Within r²SCAN, orthorhombic HfGa5 (Cmmm, no. 65) (on the lattice of HfAl5) is found to have a lowest optical phonon at the zone centre (negative if imaginary) of 51.62 cm⁻¹.
rhombohedral In3BPSb3 (R3m, no. 160) (on the lattice of In3BAsSb3) was studied in r²SCAN, where its lowest optical phonon at the zone centre (negative if imaginary) equals 32.23 cm⁻¹.